Calculations on the reaction Ru(EtCp)(dmpd) → C14H19Ru* + H* (by C-H scission; Ru(EtCp)(dmpd) = (2,4-dimethylpentadienyl)(ethylcyclopentadienyl)ruthenium) at a full inhibitor layer of butylphosphonic acid (bound by BuPO3H2 → PC4H10O3* + ½ H2; 5.7 per nm²) on clean ruthenium (0001) surface (1.57 nm² cell, gas at 10 Pa) with transition-state theory on r2SCAN+rVV10 (remark: not checked against measurements; a surface atom is drawn up, over an unknown barrier; from a constrained structure, not a true saddle; the final products' energy is unknown; the reference layer relaxed to a lower form; with estimated vibrations) yield a log10(r_net / s⁻¹) per site at 150 °C, competing reactions neglected of -87.6, a log10(r_net / s⁻¹) per site at 250 °C, competing reactions neglected of -71.1 and a log10(r_net / s⁻¹) per site at 350 °C, competing reactions neglected of -59.8.
Calculations on the reaction MoOCl4 → MoOCl4* (with its Mo=O added across a bond of the surface's Si, which opens) on amorphous SiO2 functionalized with 4.1 Si-CH3 groups per square nanometer (1.45 nm² cell, gas at 10 Pa) with transition-state theory on ωB97M-V//r2SCAN+rVV10 (remark: r2SCAN+rVV10 missed its lab check on sticking probabilities; an unconfirmed saddle; may include the release of crowding strain; one patch of a glass that a learned potential made; the product can fall back, so it assumes a further step that takes 1 s; the slab may have a lower form; with estimated vibrations) yield a log10(r_net / s⁻¹) per site at 150 °C, competing reactions neglected of -19.5, a log10(r_net / s⁻¹) per site at 250 °C, competing reactions neglected of -18.3, a log10(r_net / s⁻¹) per site at 350 °C, competing reactions neglected of -17.5 and a log10(r_net / s⁻¹) per site at 450 °C, competing reactions neglected of -16.9.